Task: estimate the DFT (LDA) result for Mn2Ge (space group I4/mmm).
Answer: magnetic moment 2.03 μB per atom

Q: What does r2SCAN-L give for Al substituting for Cd (next to 4 S) in Pb3Cd3S4Se2 (space group Cm) (1 in 9) (remark: doubtful: it includes the strain energy of another functional's geometry)?
A: The substitution energy is -0.42 eV.

Task: estimate the PET-MAD-S 1.6 (machine-learned potential) result for FrNaH2 (1 0 0) (space group P4/nmm) (9.0 Å film).
Answer: surface energy 0.17 J/m²

Task: estimate the HISS+SOC result for PtNb2S4Se2 (space group C2/m).
Answer: density of states within about 0.4 eV of the Fermi level 0.099 states/eV per atom

Q: What does MACE-MPA-0 (machine-learned potential) give for Zn2SnSiN4 (space group Pmn21) (remark: without LO-TO splitting)?
A: The highest zone-center phonon is 744 cm⁻¹.

Task: estimate the r2SCAN+rVV10 result for NbRu3Ni2Al4 (space group Amm2).
Answer: density of states within about 0.2 eV of the Fermi level 0.472 states/eV per atom

Q: What does DFT-r2SCAN give for a Bi dopant on a Se site (Bi_Se) (next to 3 Mg and 1 Zn) in MgCd2ZnSe4 (space group P3m1) (1 in 16)?
A: The lattice constant a is 4.229 Å, the lattice constant c is 14.06 Å, the mean distance from the doped site to its 4 nearest neighbours is 2.761 Å and the change in volume per atom is 2.096 %.

Task: estimate the DFT-HSE06 result for the (110) surface of FeCoGaSi (space group F-43m) (7.9 Å film) (remark: doubtful: the cells may be in different spin or electronic states, so their differences needn't come from the stated change).
Answer: work function 4.84 eV

Task: estimate the PBEsol0 result for Cd substituting for Na in Na4BeAlSi4O12Cl (space group I-4) (1 in 8).
Answer: theoretical widest gap near the Fermi level 3.474 eV, theoretical gap between filled and empty levels 2.037 eV, net spin moment of the cell 1 μB and largest spin moment on one atom 0.332 μB

Task: estimate the r2SCAN+rVV10 result for beta-nickel pyrophosphate (1 1 0) (9.9 Å film) (remark: not the ground state).
Answer: ionization energy 7.03 eV

Q: What does TM give for MgLaPd2 (space group R-3m) (remark: doubtful: it includes the strain energy of another functional's geometry)?
A: The formation energy is -0.63 eV per atom.

Q: What does HISS give for SrSn2Se3 (1 1 0) (space group Pmc21) (11.3 Å film)?
A: The theoretical smallest direct gap is 1.414 eV.

Q: What does DFT-HSE06 give for the (100) surface of Mo6Ag (space group Fmmm) (7.8 Å film)?
A: The density of states within about 0.2 eV of the Fermi level is 0.707 states/eV per atom.

Q: What does DFT-PBEsol give for Hf5SnSb2 (1 0 1) (space group I4/mcm) (7.5 Å film)?
A: The work function is 3.93 eV.

Task: estimate the DFT-HSE06 result for Pd5Au2Zn2 (0 0 1) (space group C2/m) (11.3 Å film).
Answer: work function 5.00 eV

Task: estimate the HSE06+D3(BJ) result for a Sb dopant on a Te site (Sb_Te) in HfTiSe3Te (space group P3m1) (1 in 4).
Answer: density of states within about 0.4 eV of the Fermi level 0.258 states/eV per atom

Task: estimate the DFT-HSE06 result for a (001)-oriented slab of ZrTiSi (about 7 Å thick (on the ordered crystal's own axes)).
Answer: work function 3.17 eV

Task: estimate the DFT (LDA) result for Nb4W2SiGe3 (space group Amm2).
Answer: volume 15.6 Å³ per atom

Task: estimate the DFT-PBEsol result for a vanadium dopant on a Cd site in chalcopyrite cadmium silicon arsenide (1 in 8).
Answer: net spin moment of the cell 3 μB and largest spin moment on one atom 2.210 μB

Q: What does DFT-PBEsol give for Hf5Co2Pt (space group Fmmm)?
A: The density of states within about 0.4 eV of the Fermi level is 1.061 states/eV per atom.

Task: estimate the SevenNet-0 (machine-learned potential) result for a neutral missing Si atom (v_Si) in SrRh2SiAs (space group I4mm) (25-atom cell, from the pure elements).
Answer: formation energy 2.36 eV

Q: What does DFT-r2SCAN give for ordered Si3.5Ge2.5C (space group C2)?
A: The lattice constant a is 11.55 Å, the lattice constant b is 5.215 Å, the lattice constant c is 8.172 Å and the β of the conventional cell is 98.82 °.

Q: What does DFT-HSE06 give for ScNi2Sb (10-10) (space group P63/mmc) (3.6 Å film)?
A: The theoretical band gap is 0.00 eV.

Q: What does DFT (LDA) give for a neutral Ag-on-Ga antisite defect (Ag_Ga) in Sc2AgGa (space group P4/mmm) (32-atom cell, from the pure elements) (remark: doubtful: it includes the strain energy of another functional's geometry)?
A: The formation energy is 0.67 eV.

Q: What does DFT-PBEsol give for Sb substituting for Rh in ZnRhF6 (space group R-3) (1 in 4)?
A: The theoretical widest gap near the Fermi level is 1.343 eV and the theoretical gap between filled and empty levels is 0.000 eV.

Q: What does DFT-HSE06 give for PbSn2Te3 (0 1 0) (space group Immm) (9.5 Å film)?
A: The theoretical smallest direct gap is 0.810 eV.

Task: estimate the DFT-HSE06 result for the (10-10) surface of Al3PAs2 (space group P63mc) (3.4 Å film).
Answer: electron affinity 2.84 eV

Q: What does DFT-r2SCAN give for an Y dopant on a Sr site (Y_Sr) in Sr2Ca2Au (space group C2/m) (1 in 12) (remark: doubtful: the cells may differ in a second way, such as a distortion that only some of them made, so their differences needn't come from the stated change)?
A: The substitution energy is 0.30 eV.

Task: estimate the DFT-PBEsol result for NbMo6 (space group R-3).
Answer: elastic constant C33 399.4 GPa, elastic constant C44 137.8 GPa, Poisson's ratio (Hill average) 0.305, longitudinal speed of sound in a polycrystal 6.460 km/s, transverse speed of sound in a polycrystal 3.420 km/s and elastic Debye temperature 455.5 K

Q: What does DFT-HSE06 give for NbPt6Ni2 (1 0 0) (space group C2/m) (22.0 Å film)?
A: The density of states within about 0.2 eV of the Fermi level is 0.574 states/eV per atom.

Q: What does DFT-PBEsol give for GdPd2Si3 (space group P6/mmm)?
A: The bulk modulus is 137 GPa.

Task: estimate the DFT-PBEsol result for HfFePd6 (space group P63/mmc).
Answer: density of states within about 0.4 eV of the Fermi level 0.610 states/eV per atom, spin polarisation near the Fermi level -28.07 % and largest spin moment on one atom 3.393 μB